Computed values

| Crystal | Symmetry | Functional | Calculated minimum vertical gap between the valence and conduction bands [eV] | measured |
|---|---|---|---|---|
| tetragonal thallium cadmium iodide (Tl$_4$CdI$_6$) | P4/mnc | r²SCAN+rVV10 | 2.32 | band gap 2.8 eV |